DFT results

r²SCAN predicts that Ca3AgZn3 (C2/m) has a worst-axis ρ_0λ of 29.4 ×10⁻¹⁶ Ω m².
r²SCAN gives BiGaTi₂S₆ (P2₁/m) a worst-axis ρ_0λ of 594 ×10⁻¹⁶ Ω m² and a degree of transport spin polarisation of 100 %.
r²SCAN gives Ca₁₃In₁₄ (C2/m) a worst-axis ρ_0λ of 80.8 ×10⁻¹⁶ Ω m².
r2SCAN+rVV10 gives AgTe₂Se (I4mm) a worst-axis ρ_0λ of 38.9 ×10⁻¹⁶ Ω m².
r²SCAN gives SrMgAu10 (Pmmm) a worst-axis ρ_0λ of 23.3 ×10⁻¹⁶ Ω m².
r²SCAN predicts that MnRu4Al3 (Pmmm) has a worst-axis ρ_0λ of 14.8 ×10⁻¹⁶ Ω m² and a degree of transport spin polarisation of -26 %.
r²SCAN predicts that MgFeCoP₂ (I-4m2) has a worst-axis ρ_0λ of 18.4 ×10⁻¹⁶ Ω m².
r²SCAN predicts that V₂MnRh₉ (P4/mmm) has a worst-axis ρ_0λ of 16.9 ×10⁻¹⁶ Ω m².